Computed values

r²SCAN ΔSCF on r²SCAN+rVV10 geometries predicts that a C atom (in C11H20O2; bonded to 2 C and O) of reacted 2,2,6,6-tetramethyl-3,5-heptanedione (enol) (turned into C12H23O2 (with CH3 from the slab, on Si)) on non-crystalline SiO2 carrying 4.1 Si-CH3 terminations per nm² of surface (coverage = 0.34/nm2) (remark: not checked against measurements; one small patch, and a learned potential made the glass; other products may be lower) has a core-level C 1s binding-energy shift (relative to C bonded to O and 2 C in gaseous Hthd, 1.32, 1.37 and 1.51 Å from its heavy neighbours) of -1.65 eV, an initial-state part of the C 1s shift (relative to C bonded to O and 2 C in gaseous Hthd, 1.32, 1.37 and 1.51 Å from its heavy neighbours) of -1.00 eV and a final-state (screening) part of the C 1s shift (relative to C bonded to O and 2 C in gaseous Hthd, 1.32, 1.37 and 1.51 Å from its heavy neighbours) of -0.65 eV. RPBE ΔSCF on r²SCAN+rVV10 geometries gives a C atom (in C2H6Ga; bonded to 3 H and Ga, and to Mo of the surface) of the adsorbed product of the step GaMe3 → GaMe2* + Me* on bare Mo(110) surface (coverage = 0.89/nm2) (remark: not checked against measurements; the product may have lower forms) a core-level C 1s binding-energy shift (relative to C bonded to 3 H and Ga in gaseous GaMe3, after adding the adsorbate-free surface's work function) of -1.61 eV.